- Fe6Ge2N (P4/mmm): DFT-r2SCAN bulk modulus 155 GPa